First-principles data

rev-vdW-DF2 gives an adatom of fluorine on the NiAl(110) surface terminated by a mixed aluminum–nickel layer (5.7 F/nm² adlayer (4 per cell), weakest-bound atom in its most stable position, in the presence of the other adatoms) a F height above the topmost atoms of the clean surface of 1.91 angstrom, a r(F–nearest Al) of 1.70 angstrom, a distance from F to its nearest F neighbor in the adlayer of 4.16 angstrom and a Bader charge of the fluorine atom of -0.85 e.